compound & symmetry & functional & result \\
\hline
calcium lead titanium oxide CaPbTi₂O₆ & P4/mmm & revPBE & volume 12.3 Å³/atom \\
vanadium cobalt nitride VCo₃N & Pm3̄m & RPBE & total magnetic moment per atom 0.97 μB/atom \\